First-principles data

lone Mg ad-atom on Mo(100) / r²SCAN+rVV10 (remark: this method missed its lab check on barriers; the slab's magnetism may be an artefact) / lowest hopping diffusion barrier 0.458 eV
amorphous Hf0.5Zr0.5O2 on amorphous SiO2, Zr atom (bonded to 5 O at 1.97 to 2.81 Å; 3.9 Å from the defect's centre; 2.3 Å into the amorphous Hf0.5Zr0.5O2 from the interface) at an O vacancy (charge -2; 5.6 Å into the amorphous Hf0.5Zr0.5O2 from the interface) in a stack / r²SCAN ΔSCF on HSE06 geometries (remark: atoms' shifts narrowly missed their lab check; one small model of the interface; includes a wider rearrangement of the stack) / Zr 3d core-level shift with respect to the mean binding energy in the interior of a-Hf$_{0.5}$Zr$_{0.5}$O$_2$ without the defect -2.10 eV
Pd2Al3 (space group P-3m1), free-standing 1.48 nm thick (11-20) film, 7 atomic layers / PBEsol on rescaled r²SCAN geometries / g(E$_F$), electronic density of states per atom at the Fermi level 0.357 states/(eV atom)
α-cristobalite SiO2(101) with 4.9 single silanols per nm², reaction O-Sn(iPr)(NMe2)2* + NH3 → O-Sn(iPr)(NH2)(NMe2)* + HNMe2 (co-reactant's ligand exchange; following O-H* + Sn(iPr)(NMe2)3 → O-Sn(iPr)(NMe2)2* + HNMe2; the grafted Sn is bonded to one O of the surface), 1.63 nm² cell / r²SCAN+rVV10 / energy of the slab's highest occupied state with respect to vacuum prior to reaction -5.44 eV / E$_{LUMO}$ of the slab vs. vacuum (before the step) -1.37 eV / E$_{HOMO}$ (slab, vs. vacuum, after reaction, any gas product removed) -4.95 eV / position of the reacted slab's lowest empty electronic state relative to E$_{vac}$ after release of any product gas -1.27 eV
SiHCl$_2$ adsorbate on the Si termination of NbSi$_2$(10$\bar{1}$2) with an existing CH$_3$O adlayer (7.8 CH$_3$O nm⁻²), slab area 1.53 × 10⁻¹⁴ cm² per cell / rev-vdW-DF2 (remark: the surface itself rearranges) / d$_{min}$(Si–Nb), adsorbate Si to surface Nb 2.63 Å / shortest bond from adsorbate Si to surface Si 2.80 Å / maximum Cl–Si bond distance in the adsorbate 2.21 Å / d_Si–H of the adsorbed species 1.49 Å
AlN (aluminum nitride) (space group F$\bar{4}$3m), tensile loading in the [100] direction, uniaxial stress state / r2SCAN / true axial stress σ$_t$ under 1% tensile strain 2.04 GPa / true axial stress σ$_t$ under 2.5% tensile strain 5.38 GPa / true axial stress σ$_t$ under 5% tensile strain 11.6 GPa / true axial stress σ$_t$ under 7.5% tensile strain 18.4 GPa / true axial stress σ$_t$ under 10% tensile strain 25.8 GPa / true axial stress σ$_t$ under 12.5% tensile strain 33.5 GPa
Mg3CdTe4 (space group P-43m), Br on Te's site, an ordered alloy / r²SCAN+rVV10 / N$_{unpaired}$ (q = +1) 0.0 / N$_{unpaired}$ (q = 0) 1 / N$_{unpaired}$ (q = -1) 0.0
wurtzite ZnO, clean (10$\bar{1}$0) surface, ordered monolayer of the alcohol C10H5F17O (R-OH → RO* + H*, R = 1H,1H,2H,2H-perfluorodecyl, H* on a surface anion), 1.99 × 10¹⁴ molecules/cm², 1 per cell / optB88-vdW on rev-vdW-DF2 geometries (remark: not checked against measurements) / monolayer formation energy per molecule from the uncoated substrate and the vapor (negative values favorable) -2.59 eV
polar orthorhombic (Pca21) Hf$_{0.5}$Zr$_{0.5}$O$_2$ with C on 1.56% of the anion sites and compensating vacancies on 1.56% of the O sites, mechanically free, single Hf$_{16}$Zr$_{16}$CO$_{62}$ SQS, monodomain, long axis as 1, polarization as 3, sign of P taken from the fluorite reference / PBEsol (remark: not checked against measurements) / C11 362 GPa / C22 397 GPa / C33 395 GPa / C23 136 GPa / C13 118 GPa / C12 146 GPa
clean GaP(001)-(2×4) mixed-dimer reconstruction, reaction PH2C(CH3)3(g) → PHC(CH3)3* + H* (dissociative adsorption; PHC(CH3)3 goes to the Ga atom and H to the P atom) at the two atoms of one dimer (bare Ga and bare P), simulation box cross-sectional area: 2.36 nm2 / rev-vdW-DF2//r²SCAN+rVV10 (remark: r2SCAN+rVV10 missed its lab check on barriers) / forward barrier from the adsorbed state 1.01 eV / transition-state energy relative to the separated reactants 0.04 eV / reverse barrier 0.96 eV
a single Mg adatom on Ta(110) / RPBE (remark: the same calculation in r2SCAN+rVV10 missed its lab check on barriers) / lowest hopping diffusion barrier 0.102 eV
rutile (TiO$_2$), V$_{O}$-Mg$_{Ti}$ complex, charge +1, spin 1/2, about C1 symmetry, nucleus: Ti with 6 O at 1.86 to 2.04 Å, 4.51 Å from the atom with the most spin / PBEsol on HSE06 geometries (remark: this charge is never the stable one) / A$_{iso}$(⁴⁷Ti) -0.18 MHz / ⁴⁷Ti anisotropic hyperfine coupling b (A∥ = a + 2b) -0.10 MHz / ⁴⁷Ti quadrupolar coupling constant -20.5 MHz / Voronoi atomic spin population ρ 0.000 electrons
2H-WS$_2$, C$_{S}$-C$_{S}$ complex, 2H phase, experimental lattice parameters, charge state -2, D$_{3h}$ symmetry / PBEsol / bond length r(C–C) in the defect center 1.708 Å
the gas-phase dissociative electron attachment e⁻ + CrCp(CO)2(NO) → Cr(CO)2(NO) + Cp⁻ / r²SCAN-D4//ωB97X-D3(BJ) (remark: not checked against measurements; the double hybrid and the other functionals disagree) / 0 K thermochemical threshold energy 3.12 eV
an extra Ni atom in fluorosilicate glass (SiOF) with 7% F, charge +2, mean over cells' lowest sites / r2SCAN (remark: the glass is a bond-switching model) / Bader effective charge of Ni, positive for electron loss 1.39 e / M$_{tot}$ 2 μ_B
AlAs (space group F-43m) doped with 3.4×10²⁰ cm⁻³ C occupying 1.56% of the As sublattice, without spin-orbit coupling, periodic arrangement of neutral dopant atoms, undoped bulk r2SCAN cell dimensions / r2SCAN (remark: the same calculation in HSE06 missed its lab check) / calculated band-gap change ΔE$_g$ for jellium hole doping of the pure host to the same carrier concentration 0.012 eV / conductivity effective mass of the undoped host with an equal hole concentration in jellium 0.540 m0 / unscreened Drude plasma frequency of the pure host with equivalent jellium-compensated hole doping 0.934 eV
m-HfO$_2$(001)/a-SiO$_2$ heterostructure, O atom (bonded to 2 Si at 1.61 to 1.62 Å with an angle of 129°; 4.8 Å from the defect's centre; 6.1 Å into the amorphous SiO2 from the other interface) at interstitial H (charge -1; 5.2 Å into the amorphous SiO2 from the interface) in a stack / PBEsol ΔSCF on HSE06 geometries (remark: atoms' shifts narrowly missed their lab check; one small model of the interface) / XPS binding-energy shift of O 1s from the same atom's defect-free value -0.51 eV / O 1s binding-energy shift excluding final-state screening, vs. the same atom with no defect -0.50 eV / screening part of the defect-induced O 1s core-level shift (same atom, with vs. without the defect) -0.01 eV
bare Ge(100), with buckled dimers (p(2×2)), C atom (bonded to H and 2 C; one of 3 alike) of intact adsorbed pyridine, coverage 0.78 per nm² / HSE06 ΔSCF on r²SCAN+rVV10 geometries (remark: not checked against measurements; less sure, as electrons probably drifted into a level that the hole pulls down) / ΔE$_B$(C 1s) vs. C bonded to H and 2 C in pyridine gas, averaged over 3 such atoms -0.39 eV
ordered Hf$_{0.5}$Zr$_{0.5}$O$_2$ (space group Pc), point defect Cr$_{Hf}$, overall spin moment 2 μB when the defect charge is 0, 3 μB when it is -1 / r2SCAN / generalized coordinate change ΔQ, charge states 0/-1 2.32 amu^½ Å / maximum atomic displacement between charge states 0 and -1 0.23 Å
the reaction Ir(cod)(Cp)* → Ir(cod)* + (Cp)* on Ir(211), cod: 1,5-cyclooctadiene / optB88-vdW//rev-vdW-DF2 (remark: this method puts whole depositions too far uphill; an adsorbate's ring lies on the surface, and has nearly left its metal) / reaction energy with each species adsorbed separately -1.79 eV
clean Ni(111), ordered monolayer of the phosphonic acid C8H19O3P (R-PO(OH)2 → RPO3H* + ½ H2, R = octyl) / optB88-vdW on rev-vdW-DF2 geometries (remark: not checked against measurements; a small difference, which magnifies errors) / differential reaction energy per molecule from 3.21 to 3.85 molecules/nm² (negative = favorable) -2.1 eV / differential reaction energy per molecule from 3.85 to 4.81 molecules/nm² (negative = favorable) -3.0 eV
θ-Al$_2$O$_3$, point defect H$_{i}$, charge +1, Cs symmetry, atom: the defect's H, with 1 O as neighbours / r2SCAN / H...O separation to the closest acceptor toward which the O-H bond is directed 2.16 Å / O···O distance to the nearest acceptor that the O–H bond points toward 2.92 Å / O-H···O angle to the nearest acceptor that the O-H bond points toward 134 degrees
oxygen interstitial (O_i) in a-In-Ga-Zn-O with In:Ga:Zn = 2:1:3, at a site where it rests at charge 0 as a peroxide ion, with O bonded to Zn at 1.98 Å, Zn at 2.06 Å, Zn at 2.07 Å, and O bonded to Zn at 1.92 Å, In at 2.20 Å, Fermi level at the conduction band minimum, against ½O2 / HSE06 (remark: a learned potential made the glass; not checked against measurements, and a related check on crystals missed; a single hole may be bound too weakly; one site in one model) / formation energy in charge state -1 0.22 eV
O interstitial near where HfO$_2$ meets the (0001) face of GaN, 1.0 Å into the amorphous HfO2 from interface 1, the Ga face, (0001), of GaN against HfO2, bonded to 2 Ga + 1 N at charge +2, bonded to 1 Ga + 2 Hf at charge -2, Fermi level at the VBM of GaN, against O2 molecules / HSE06 (remark: one site in one model; its depth differs with its charge; not checked against measurements) / defect formation energy in charge state +2 -0.38 eV / defect formation energy in charge state +1 0.28 eV